First-principles data

substrate-free ZrO<sub>2</sub> film 6 cation layers thick, cut parallel to the (-111) plane of the monoclinic P21/c crystal, bare, 1 Sn_Zr per 44 Å² cell, dopants in the second cation layer
functional: PBEsol on r2SCAN+rVV10 geometries
remark: not checked against measurements
solution energy (taking up rutile SnO2 and giving off monoclinic ZrO2): 0.440 eV per Sn
E<sub>vac</sub> offset change vs. undoped film (dopant-side face − far face): -0.01 eV